Calculated properties

Electrons in Ba2Cu2O3 in C2/m was studied in r2SCAN + SOC, where its 300 K Seebeck coefficient when doped to 1e+18 carriers per cubic centimeter equals -505 μV/K, its 300 K Seebeck coefficient when doped to 1e+19 carriers per cubic centimeter equals -310 μV/K, its 300 K Seebeck coefficient when doped to 1e+20 carriers per cubic centimeter equals -137 μV/K and its 300 K Seebeck coefficient when doped to 1e+21 carriers per cubic centimeter equals -79 μV/K. Within r2SCAN + SOC, n-type carriers in NASICON-type KSn₂P₃O₁₂ is found to have a 300 K Seebeck coefficient when doped to 1e+18 carriers per cubic centimeter of -413 μV/K, a 300 K Seebeck coefficient when doped to 1e+19 carriers per cubic centimeter of -222 μV/K and a 300 K Seebeck coefficient when doped to 1e+20 carriers per cubic centimeter of -74 μV/K. N-type carriers in AgC₃N₂H₆S in P1̄, No. 2 was studied in HSE06 + SOC, where its 300 K Seebeck coefficient when doped to 1e+18 carriers per cubic centimeter equals -534 μV/K, its 300 K Seebeck coefficient when doped to 1e+19 carriers per cubic centimeter equals -338 μV/K, its 300 K Seebeck coefficient when doped to 1e+20 carriers per cubic centimeter equals -153 μV/K and its 300 K Seebeck coefficient when doped to 1e+21 carriers per cubic centimeter equals -37 μV/K. Within HSE06 + SOC, n-type carriers in SbN₂F₅ in Immm, No. 71 is found to have a 300 K Seebeck coefficient when doped to 1e+18 carriers per cubic centimeter of -531 μV/K, a 300 K Seebeck coefficient when doped to 1e+19 carriers per cubic centimeter of -334 μV/K, a 300 K Seebeck coefficient when doped to 1e+20 carriers per cubic centimeter of -153 μV/K and a 300 K Seebeck coefficient when doped to 1e+21 carriers per cubic centimeter of -46 μV/K.